DFT-r2SCAN gives ScZn5 [C2/m, no. 12] a wavelength at the reflectance minimum of 490 nm and a reflectance at the local minimum of the reflection spectrum of 52 %.

r²SCAN+rVV10 predicts that ordered TaTe0.5S1.5 [Imm2, no. 44] has a wavelength at the reflectance minimum of 670 nm and a reflectance at the local minimum of the reflection spectrum of 21 %.

r²SCAN+rVV10 predicts that La4GeSb2Se [P2/m, no. 10] has a wavelength at the reflectance minimum of 570 nm and a reflectance at the local minimum of the reflection spectrum of 32 %.

r²SCAN+rVV10 predicts that Th2AsI2 [P-3m1, no. 164] has a wavelength at the reflectance minimum of 480 nm and a reflectance at the local minimum of the reflection spectrum of 12 %.

DFT-r2SCAN gives Ti3Ru2Ag [P4/mmm, no. 123] a wavelength at the reflectance minimum of 510 nm and a reflectance at the local minimum of the reflection spectrum of 51 %.

DFT-r2SCAN gives Cu4AgSn [F-43m, no. 216] a wavelength at the reflectance minimum of 730 nm and a reflectance at the local minimum of the reflection spectrum of 59 %.

DFT-r2SCAN gives Sc4NiRh2Ag [R-3m, no. 166] a wavelength at the reflectance minimum of 510 nm and a reflectance at the local minimum of the reflection spectrum of 29 %.

DFT-r2SCAN gives CaIr6Ge3Si [P-6m2, no. 187] a wavelength at the reflectance minimum of 430 nm and a reflectance at the local minimum of the reflection spectrum of 43 %.

DFT-r2SCAN gives ZrCu5Al7 [Imm2, no. 44] a wavelength at the reflectance minimum of 740 nm and a reflectance at the local minimum of the reflection spectrum of 56 %.

DFT-r2SCAN gives CaPtSb [Pnma, no. 62] a wavelength at the reflectance minimum of 600 nm and a reflectance at the local minimum of the reflection spectrum of 34 %.

DFT-r2SCAN predicts that Sr2Al3Ge [Pmm2, no. 25] has a wavelength at the reflectance minimum of 480 nm and a reflectance at the local minimum of the reflection spectrum of 40 %.

DFT-r2SCAN predicts that Sc4Hf3TiN8 [R-3m, no. 166] has a wavelength at the reflectance minimum of 490 nm and a reflectance at the local minimum of the reflection spectrum of 4 %.

r²SCAN+rVV10 predicts that La2MgRu [Cmcm, no. 63] has a wavelength at the reflectance minimum of 390 nm and a reflectance at the local minimum of the reflection spectrum of 47 %.

DFT-r2SCAN gives YScIr2Ge4 [Immm, no. 71] a wavelength at the reflectance minimum of 680 nm and a reflectance at the local minimum of the reflection spectrum of 41 %.

DFT-r2SCAN gives TiV2C [Cmcm, no. 63] a wavelength at the reflectance minimum of 410 nm and a reflectance at the local minimum of the reflection spectrum of 50 %.

DFT-r2SCAN gives ordered YGe0.5Si0.5 [Pmc21, no. 26] a wavelength at the reflectance minimum of 620 nm and a reflectance at the local minimum of the reflection spectrum of 40 %.